Calculated properties

La substituting for Hf at the 180° domain wall on (100) in ferroelectric orthorhombic (Pca2_1) HfO2, with the tetragonal pattern kept and the polar layers in register, charge -1, defect at (0, 0, 0) of the non-polar parent's cell, one defect per 51 Å² of wall by LDA on r2SCAN+rVV10 geometries (remark: not checked against measurements; the wall slides freely from some places; the fixed cell favours places midway through a step; uncorrected for its images' field, which can attract the wall) -> binding energy to the wall (positive if they attract) 0.165 eV
O vacancy at the 180° domain wall on (100) in polar orthorhombic (Pca2₁) HfO2, with the tetragonal pattern reversed and the polar layers in register, charge +2, defect at (0.25, 0.75, 0.25) of the non-polar parent's cell, 3-fold O site, one defect per 51 Å² of wall by r2SCAN+rVV10 (remark: not checked against measurements; the wall slides freely from some places; the wall is held partway through a step, so it depends on the defects' spacing; uncorrected for its images' field, which can attract the wall) -> binding energy to the wall (positive if they attract) 1.163 eV
O vacancy at the 180° domain wall on (110) in polar orthorhombic (Pca2₁) Hf0.5Zr0.5O2, with the tetragonal pattern reversed and the polar layers in register, cations ordered in planes that alternate along c, charge +2, defect at (0.25, 0.25, 0.25) of the non-polar parent's cell, 4-fold O site, one defect per 74 Å² of wall by r2SCAN on r2SCAN+rVV10 geometries (remark: not checked against measurements; uncorrected for its images' field, which can attract the wall) -> binding energy to the wall (positive if they attract) 0.051 eV, size of its energy difference between the two domains 0.169 eV
Al in place of Hf paired with a vacancy of O at the 180° domain wall on (010) in polar orthorhombic (Pca21) HfO2, with the tetragonal pattern reversed and the polar layers in register, which is locally Pbca, charge +1, defect at (0, 0, 0) and (0.25, -0.25, 0.25) of the non-polar parent's cell, 3-fold O site, one defect per 53 Å² of wall by r2SCAN on r2SCAN+rVV10 geometries (remark: not checked against measurements; uncorrected for its images' field, which can attract the wall) -> binding energy to the wall (positive if they attract) -0.003 eV, size of its energy difference between the two domains 0.342 eV